First-principles data

PBEsol predicts that the band of the rock of CH3 bonded to N (mixed with the rock of CH3 bonded to C; the lower in wavenumber of 2 such; 4 modes per cell) at the reacting site after the step O-H* + Hf(NEtMe)4 → O-Hf(NEtMe)3* + HNEtMe on Si(100)-(2×1), with one OH and one H on each dimer, and every OH on the same side of the row (1.2 nm² cell) (remark: not checked against measurements; the product may have lower forms; rough, from few k-points) has an infrared intensity (per cell, summed over both in-plane directions) of 20 km/mol.